DFT results

| compound | symmetry | system | functional | remark | result |
|---|---|---|---|---|---|
| monoclinic ZrO2 | P2_1/c | Ge(Zr)–Hf(Zr) center, charge +1, spin 1/2, about C1 symmetry, nucleus: O with 1 Ge at 1.89 Å and 2 Zr at 2.14 to 2.28 Å, 2.63 Å from the atom with the most spin | PBEsol on HSE06 geometries | - | isotropic part of the ¹⁷O hyperfine tensor -2.31 MHz; anisotropic part b of the ¹⁷O hyperfine interaction (A∥ = a_iso + 2b) -9.40 MHz; ¹⁷O NQCC -4.85 MHz; atomic spin population (Voronoi partitioning) 0.059 electrons |
| monoclinic HfO2 | P21/c | In on Hf's site next to N on O's site, charge +1, spin 1/2, on the O site with 3 Hf at a mean 2.08 Å, about C1 symmetry, nucleus: O with 3 Hf at 2.07 to 2.16 Å, 2.59 Å from the atom with the most spin | r²SCAN on HSE06 geometries | in a test radical the isotropic part was over 25% off the all-electron value | isotropic part of the ¹⁷O hyperfine tensor -9.04 MHz; anisotropic part b of the ¹⁷O hyperfine interaction (A∥ = a_iso + 2b) -6.24 MHz |